Simulation summary

Within HSEsol, a sheet of PdSeICl (space group P-1) (2 layers) (remark: doubtful: the cells may differ in a second way, such as a distortion that only some of them made, so their differences needn't come from the stated change) is found to have a calculated Eg^dir of 1.841 eV.